Compound; Space group; System; Functional; Remark; Result
PdPt₃Te₃Se₅; R3, rhombohedral; -; DFT (PBEsol); doubtful: differences from other cells or methods may come from unequal k-meshes, smearings or other settings; "G_H 32.16 GPa; Young's modulus E in the Hill approximation 88.09 GPa"
intermetallic TaNi₆In; P4/mmm, tetragonal; -; DFT (PBEsol); doubtful: the average over energy may be far from the value at the Fermi level itself, and can even change the other way; D(E) averaged from about 0.4 eV below to about 0.4 eV above E_F 0.450 states/eV per atom
cesium silver gold fluoride Cs₂AgAuF₆; I4/mmm, tetragonal; -; DFT (PBEsol); -; V/N 18.7 Å3/atom
titanium tin sulfide TiSn₃S₈; P3m1, trigonal; neutral point defect V_S (site 1 of 8), supercell size: 48 atoms; PBEsol+SOC; doubtful: the moment doesn't fit the electron count, so bands are partly filled on this k-mesh; "M_tot per cell 1.778 μ_B; largest atomic spin magnetic moment 0.478 μ_B; magnitude of the largest atomic orbital magnetic moment 0.008 μ_B"